Q: What does r2SCAN+rVV10 give for tetragonal ordered Cd0.8Zn0.2Te in I-4, tetragonal (temperature: 300)?
A: The largest principal value of the r2SCAN BTE lattice thermal conductivity tensor at 300 K is 4.26 W/m·K, the isotope-pure κph at T = 300 K, averaged over directions (BTE, r2SCAN) is 4.10 W/m·K, the 4-phonon to total scattering rate ratio for heat-carrying modes (phonon BTE, r2SCAN, 300 K) is 24.9 %, the Λ at κ_cum/κL = 0.5 (r2SCAN phonon BTE, 300 K) is 167.6 nm, the κph,a (300 K, r2SCAN BTE) is 4.26 W/m·K and the κ_lat,b (300 K, BTE, r2SCAN) is 4.26 W/m·K.

Q: What does r2SCAN meta-GGA give for orthorhombic Au9Pd2Sr3 in Immm, orthorhombic?
A: The V/N is 21.7 Å3/atom.

Task: estimate the r2SCAN meta-GGA result for tetragonal Al8Se in I4/mmm, tetragonal.
Answer: E_f 0.14 eV per atom

Task: estimate the r2SCAN+rVV10 result for rhombohedral AlBiO3 in R3c, rhombohedral.
Answer: E_f -2.34 eV per atom